Ir2RuNi2 (space group Immm, orthorhombic) / DFT-r2SCAN / formation energy 0.03 eV per atom